Simulation summary

Na2LaBiTe4 (P2/m), neutral Bi interstitial, 32-atom cell
functional: DFT (PBEsol)
remark: doubtful: the moment doesn't fit the electron count, so bands are partly filled on this k-mesh
net spin moment of the cell: 0.666 μB
largest spin moment on one atom: 0.132 μB